SevenNet-l3i5 (machine-learned potential) run on CdScAsSe (space group R3m) finished: average volume per atom = 29.5 Å^3/atom
PET-OMat-S (machine-learned potential) run on HfTiSi (space group P4/nmm, tetragonal) finished: average volume per atom = 17.3 Å^3/atom
PBEsol run on MgCdHg2Te4 (space group Cm, monoclinic) finished: average volume per atom = 34.1 Å^3/atom
SevenNet-l3i5+D3(BJ) (machine-learned potential) run on AsOF (space group P-1, triclinic), under an applied pressure of 8 GPa finished: average volume per atom = 11.6 Å^3/atom
vdW-DF3-opt2 run on Ba2ReH7 (space group Cm, monoclinic), -1.6% isotropic strain within the (001) plane finished: average volume per atom = 13.9 Å^3/atom
WC run on CdY2Ag (space group P4/mmm, tetragonal) finished: average volume per atom = 23.9 Å^3/atom
PBEsol run on ScRh2Si2 (space group I4/mmm, tetragonal) finished: average volume per atom = 15.2 Å^3/atom
SCAN+rVV10 run on Hg5SSeTe3 (space group R3m) finished: average volume per atom = 31.1 Å^3/atom
PBEsol run on TaRuNiAl (space group P4mm, tetragonal) finished: average volume per atom = 13.8 Å^3/atom
HSE12 run on TaNbPd (space group P4/nmm) finished: average volume per atom = 16.8 Å^3/atom
rSCAN run on MgBeGe2As4 (space group I-4, tetragonal) finished: average volume per atom = 22.2 Å^3/atom
HSEsol run on Ni2PdSn (space group P63/mmc, hexagonal) finished: average volume per atom = 13.9 Å^3/atom
rSCAN run on TiSiC2 (space group R3m), +1% uniaxial strain along [0001] finished: average volume per atom = 11.7 Å^3/atom
HSE06 run on La2NiGe3 (space group Pmm2, orthorhombic) finished: average volume per atom = 22.1 Å^3/atom
PBEsol run on Mo6N (space group P-31m) finished: average volume per atom = 14.0 Å^3/atom
r²SCAN run on TiMoRu3Ir3 (space group P4mm, tetragonal) finished: average volume per atom = 14.2 Å^3/atom